AgBi2F8 [C2/m] / r2SCAN / average partial charge on silver by Bader partitioning 1.29 e / average partial charge on bismuth by Bader partitioning 2.28 e / average partial charge on fluorine by Bader partitioning -0.73 e
Ir3Bi2S2 [#12] / r2SCAN / average partial charge on iridium by Bader partitioning -0.22 e / average partial charge on bismuth by Bader partitioning 0.84 e / average partial charge on sulfur by Bader partitioning -0.51 e
AgTeSe2 [#107] / r2SCAN / average partial charge on silver by Bader partitioning 0.39 e / average partial charge on tellurium by Bader partitioning 0.40 e / average partial charge on selenium by Bader partitioning -0.39 e
Yb3Rh3Ga8 [#71] / r2SCAN / average partial charge on ytterbium by Bader partitioning 1.42 e / average partial charge on rhodium by Bader partitioning -0.91 e / average partial charge on gallium by Bader partitioning -0.19 e